formula & method & remark & reaction energy at infinite separation of the adsorbed species [eV] \\
\hline
the reaction cyclo[CH2CH2CH2CH2CHCH]* → cyclo[CH2CH2CH2CHCHCH]* + H* on Cu(111) & rev-vdW-DF2 & not checked against measurements & 0.53 \\